DFT results

surface reaction SiH₃Cl_ads → SiH₃_ads + Cl_ads on single-crystal Mo(111) / rev-vdW-DF2 (remark: this method missed its lab check; it probably has a faster way to split) / reaction barrier measured from the adsorbed reactant 0.05 eV / E_TS − E(gas-phase reactant) -1.88 eV